First-principles data

HSE06 hybrid DFT run on argentic oxide (AgO) [P4_2/mmc] finished: DOS near EF (about ±0.2 eV) = 0.256 states/eV per atom, avg. Fermi velocity vF = 6.397 10⁵ m/s
r2SCAN meta-GGA run on NaGaSe2 [P-3m1], fixed NaAlSe2 cell finished: mean NN distance = 2.685 angstrom, mean Ga-site bond distance (CN = 6) = 2.597 angstrom
MS-B86bl run on Cs4Ag2CuAuTe4 [Imm2] finished: cell volume per atom = 37.8 Å3/atom
HSE06 hybrid DFT run on SrCo2CuO4 [P4/mmm] (remark: doubtful: the cell isn't fully relaxed) finished: calculated bandgap energy = 1.59 eV
GGA-PBEsol run on calcium molybdenum oxide (CaMoO4) [Cmcm] finished: formation energy per atom = -2.52 eV/atom [measured: CaMoO4 (powellite, tetragonal, I41/a): formation enthalpy = -1546 kJ/mol, or -2.6705 eV/atom (298 K)]
rVV10 run on Ag2HfI6 [R-3] (remark: doubtful) finished: electron band mass = 0.82 m_e
GGA-PBEsol run on ordered Ga0.25Al0.75As0.5P0.25Sb0.25 [Pm] finished: GH = 37.81 GPa, Hill-averaged Young's modulus = 95.63 GPa, highest Γ-point phonon frequency of the simulation cell = 404.2 cm^-1, enthalpy of mixing ΔH_mix from the Amm2 end members GaAl3As3Sb and GaAl3P3Sb = 0.980 meV per atom, νH = 0.265, empirical-model Hv = 5.709 GPa
PET-OMat-S (machine-learned potential) run on KRhSe2 [P-3m1] finished: cell volume per atom = 23.7 Å3/atom